DFT results

The (010) surface of UReB4 [Cmmm] (13.9 Å film) was studied in DFT-HSE06, where its calculated band gap equals 0.00 eV. Within HISS, Ga2AsSb [Pmn21] is found to have a calculated band gap of 0.95 eV. In experiments on GaAs0.5Sb0.5 (alloy, F-43m), the band gap is 0.81 eV. Within HISS, the (112̄0) face of HgInPSe [R3m, rhombohedral] (thickness t = 12.6 Å) is found to have a calculated band gap of 1.67 eV. Within r2SCAN+SOC, the (110) face of Y₅Au₄Al intermetallic [P4/mmm, tetragonal] (thickness t = 5.0 Å) is found to have a calculated band gap of 0.00 eV. The (110) surface of SrH4N2 [I41/amd] (7.7 Å film) was studied in mTASK (remark: doubtful: the result may have an error that comes from the set-up or the analysis), where its calculated band gap equals 4.39 eV. Within DFT-HSE06, the (11-20) surface of Mn6CN2 [P-31m] (4.7 Å film) is found to have a calculated band gap of 0.00 eV. Within DFT-HSE06, the (11-20) surface of Mo2CoNi2Si4 [P-3m1] (7.5 Å film) is found to have a calculated band gap of 0.00 eV. TaTi3Cu6Ga2 [Cm] was studied in DFT-HSE06, where its calculated band gap equals 0.00 eV. The (112̄0) face of Ca₂LuSbO₆ [R3̄, rhombohedral] (thickness t = 5.7 Å) was studied in PBEsol+D3, where its calculated band gap equals 2.25 eV. The (001) face of iron arsenide (FeAs₄) [C2/m, monoclinic] (thickness t = 13.9 Å) was studied in DFT-r2SCAN, where its calculated band gap equals 0.00 eV. Within DFT-HSE06, the (010) surface of Mg2Pt3Pd8 [P-1] (17.7 Å film) is found to have a calculated band gap of 0.00 eV. Within DFT-HSE06, the (001) surface of VNbO4 [I41/a] (5.1 Å film) is found to have a calculated band gap of 1.86 eV. The (100) surface of SrZn2Sn2 [P21/m] (4.7 Å film) was studied in DFT-HSE06, where its calculated band gap equals 0.00 eV. The (112̄0) face of Cd₃ZnS₃Te [P3m1, trigonal] (thickness t = 10.3 Å) was studied in DFT-HSE06, where its calculated band gap equals 2.06 eV. Within MGGAC, the (101̄0) face of NiAs-type AlP [P6₃/mmc, hexagonal] (thickness t = 18.6 Å) is found to have a calculated band gap of 0.00 eV. Experimentally, bulk AlP (F-43m) has a band gap of 2.4 eV (300 K). Within HSEsol+SOC, the (010) surface of In3Al2As4Sb [Imm2] (4.3 Å film) is found to have a calculated band gap of 1.70 eV.